Q: What does DFT (r2SCAN) give for a Zn atom (neighbours O at 1.91, 1.95 and 1.96 Å; H at 1.71 Å; nearest metal Zn at 2.81 Å; 1.71 Å from the defect) at interstitial H (charge 0; as H on metal; nearest metals Zn at 1.7 Å, Zn at 1.9 Å, In at 2.7 Å, Ga at 2.9 Å and Ga at 3.1 Å) in amorphous InGaZnO4 (cooled at 270 K/ps) (remark: a learned potential made the glass; the structure isn't a minimum in HSE06; this form is never the stable one in HSE06)?
A: The l = 0 component of the spin population in the atom's PAW augmentation sphere is 0.001 electrons, the p spin population ρ_p inside the atom's PAW sphere is 0.027 electrons and the d spin density integrated over the atom's PAW sphere is 0.047 electrons.

Q: What does r2SCAN+rVV10 give for a surface O atom (bonded to 2 H and Hf; donating an H bond to Cl; 0.4 Å above the adsorbate-free surface's top heavy atom) beside intact adsorbed TaCl5 on hydroxylated monoclinic HfO2(-111), with 2.3 terminal OH and 2.3 bridging OH per nm² (coverage 0.76 per nm²) (remark: a bond of the surface opens)?
A: The O-H bond distance is 0.97 Å, the O-Hf bond distance is 2.26 Å and the H···A contact length of the donated hydrogen bond (A = Cl) is 2.18 Å.

Task: estimate the rev-vdW-DF2//r2SCAN+rVV10 result for the reaction N-H* + AlMe3 → N-AlMe2* + CH4 (first ligand exchange) on α-cristobalite SiO2(101) with NH2 at an areal density of 4.9 × 10¹⁴ cm⁻² (1.63 nm² supercell) (remark: not checked against measurements; the surface is metastable, as it has a lower form).
Answer: E_ads before reaction (negative = bound) -1.41 eV, energy of the separated products relative to the separated reactants -1.44 eV, energy of reaction ΔE_r at the most favourable site studied (reactants and products both separated) -2.02 eV, net energy change for adsorption plus surface reaction, starting from separated reactants and excluding product desorption -1.64 eV and desorption energy of the gaseous byproduct 0.20 eV

Q: What does RPBE ΔSCF on r2SCAN+rVV10 geometries give for a surface Mo atom (bonded to H and 10 Mo, and to 2 C of the adsorbate; level with the adsorbate-free surface's top heavy atom) beside the adsorbed product of the step Cu(acac)2 → Cu(acac)* + acac* on bare (110)-oriented molybdenum surface (adsorption density 0.89 nm⁻²) (remark: its lab check passed, but had no case like this; the product may have lower forms)?
A: The binding energy of the Mo 3d5/2 photoemission line (zero at the Fermi level, calibrated using one measured line) is 227.71 eV and the E_B(Mo 3d5/2) − E_B(substrate Mo 3d5/2) is -0.18 eV.

Q: What does transition-state theory on optB88-vdW//r2SCAN+rVV10 give for the reaction HfCp(NMe2)3 → Hf(C5H5)(NMe2)2* + NMe2* (HfCp(NMe2)3 = (cyclopentadienyl)tris(dimethylamido)hafnium) at a full inhibitor layer of CF3COOH (bound by CF3COOH → C2O2F3* + ½ H2; 6.3 per nm²), less one molecule per cell, on bare Ru(0001) (1.57 nm² cell, gas at 10 Pa) (remark: not checked against measurements; an unconfirmed saddle; the adsorbed precursor is ionized, so this holds only at about one per cell; the inhibitors move aside, over an unknown barrier; the product can fall back, so it assumes a further step that takes 1 s; with estimated vibrations)?
A: The log10(net TOF / s⁻¹) at 150 °C, without competing reactions is -29.5, the log10(net TOF / s⁻¹) at 250 °C, without competing reactions is -27.8 and the log10(net TOF / s⁻¹) at 350 °C, without competing reactions is -26.6.

Task: estimate the rev-vdW-DF2 result for the band of the symmetric N-H stretch of weakly hydrogen-bonded NH2 bonded to Si (one mode per cell) at the reacting site after the step N-H* + SiH3(NiPr2) → N-SiH3* + HNiPr2 on β-Si3N4(0001) surface terminated with 6.0 NH2 and 6.0 NH per nm² (cell area 1.5 nm²) (remark: such values missed their lab check in r2SCAN+rVV10; the product may have lower forms).
Answer: harmonic vibrational wavenumber ν̃ 3393 cm^-1

Q: What does DFT (r2SCAN) give for the coherent (111) twin boundary in Si (silicon) (Fd-3m, #227) (electron concentration 10×10²⁰ cm⁻³)?
A: The normal displacement across the fault (positive for expansion) is -0.012 Å.